a-InGaZnO4, O atom (bonded to 1 In, 1 Ga and 1 Zn at 1.81 to 2.10 Å), defect-free, quenched sample 3
functional: r2SCAN
remark: such values missed their lab check; a learned potential made the glass
quadrupole coupling C_Q of ¹⁷O: 4.97 MHz
field-gradient asymmetry η: 0.76